First-principles data

Formula & Space group & Case & Functional & Remark & Net spin on the atom (in its Voronoi cell) [electrons] \\
\hline
4H-carborundum & - & Ta substitutional on Si (Ta$_\text{Si}$), 4H polytype, charge 0, spin 1/2, on the quasi-cubic site of Si, about C1 symmetry, nucleus: Ta with 5 C at 2.02 to 2.92 Å, part of the defect and with the most spin & PBEsol on HSE06 geometries & not fully relaxed & 0.466 \\
monoclinic HfO2 & P21/c & F on O's site next to Lu on Hf's site, charge +1, spin 1/2, on the O site with 3 Hf at a mean 2.08 Å, about C1 symmetry, nucleus: Hf with 7 O at 2.04 to 2.24 Å, 2.15 Å from the atom with the most spin & r²SCAN on HSE06 geometries & - & -0.012 \\